Computed values

At the r²SCAN ΔSCF on r²SCAN+rVV10 geometries level, a surface Cu atom (bonded to 8 Cu, and to O of the adsorbate; 0.1 Å above the adsorbate-free surface's top heavy atom; one of 2 alike) beside intact adsorbed iPrOH on pristine Cu(100) (coverage 0.99 per nm²) shows a BE(Cu 2p3/2) relative to the Fermi edge with single-line experimental calibration of 932.41 eV, a Cu 2p3/2 BE shift from the substrate signal of -0.40 eV, a Cu 2p3/2 initial-state shift vs. the substrate line of -0.66 eV and a final-state contribution to the Cu 2p3/2 core-level shift relative to the substrate peak of 0.26 eV. At the r2SCAN level, an O atom (bonded to 4 Ga; 2.93 Å from the defect) at an O vacancy (charge 0; the missing O was bonded to 3 Ga; nearest metals Ga at 1.2 Å, Ga at 1.7 Å, Ga at 2.6 Å, Ga at 3.1 Å and Ga at 3.1 Å) in non-crystalline Ga-Zn oxide of metal composition Ga:Zn = 5:1 (remark: not checked against measurements; a learned potential made the glass; includes a lasting rearrangement of the glass; with the core hole its sign may differ) shows an O 1s binding energy shift in the initial-state approximation, relative to the O mean in the pristine film of 0.72 eV and an initial-state contribution to the O 1s binding energy shift, referenced to the same atom with no defect present of -0.19 eV. At the r²SCAN on r²SCAN+rVV10 geometries level, a surface Ge atom (bonded to 3 Ge, and to C of the adsorbate; 0.5 Å below the adsorbate-free surface's top heavy atom) beside intact adsorbed hexafluorobutadiene on clean Ge(100)-p(2×2) surface with asymmetric dimers (coverage 0.78 per nm²) shows a Q_Bader of Ge (ground state) of 0.33 e and an atoms-in-molecules (AIM) charge on Ge with the core vacancy present and its charge counted of 0.02 e. At the PBEsol level, the band of the bend of OH bonded to Si (mixed with the motion of the slab's own bonds; Si-O stretch of OH bonded to Si; 8 modes per cell) at the reacting site before the step O-H* + HfCl4 → O-HfCl3* + HCl on fully OH-passivated Si(111) (one group on each first-layer atom) (1.2 nm² cell) (remark: not checked against measurements; an idealized termination; rough, from few k-points) shows a sum of the two in-plane components of the infrared intensity per cell of 690 km/mol.